DFT results

Task: estimate the r2SCAN meta-GGA result for Si substituting for Al at the NiAl(110)/Ta-terminated WC-type TaN(0001) coincidence interface (one impurity atom per 1.51 nm², near-coincidence match of 13:20 surface cells, in-plane rotation 16.1°, misfit accommodated by straining TaN 1.5% and -0.6%) (remark: this method missed its lab check; an idealized interface, with no sites tried inside the TaN; the host has moments that may be an artifact; the conductor would break within itself first).
Answer: Rice-Wang change in work of separation per solute atom, solute on the NiAl fracture surface (negative if embrittling) 0.48 eV and areal change in work of separation caused by the solute (negative if embrittling), solute on the NiAl fracture surface 0.05 J/m²